Mg$_2$CdZnTe$_4$ (P$\bar{4}$m2, tetragonal) was studied in TASK, where its average electron effective mass equals 0.21 m_0.
Fr$_2$K$_2$BrCl$_3$ (Pm, monoclinic) was studied in HSE06 hybrid DFT, where its average electron effective mass equals 0.39 m_0.
ScAg$_2$GaS$_4$ (I$\bar{4}$, tetragonal) was studied in r²SCAN+D3(BJ)-ATM, where its average electron effective mass equals 0.92 m_0.
BaCaBO3F (P-6) was studied in DFT (PBEsol), where its average electron effective mass equals 0.51 m_0.
SnZrI4Cl2 (P-1) was studied in r2SCAN meta-GGA, where its average electron effective mass equals 0.41 m_0.
Na$_4$Ba$_3$SrAs$_4$ (P$\bar{4}$3m, cubic) was studied in HSE06 hybrid DFT, where its average electron effective mass equals 0.21 m_0.
NaAsS2 (R-3m) was studied in vdW-DF-cx, where its average electron effective mass equals 0.21 m_0.
Cd$_3$Zn$_2$Se$_2$Te$_3$ (R3m, rhombohedral) was studied in DFT (PBEsol), where its average electron effective mass equals 0.06 m_0.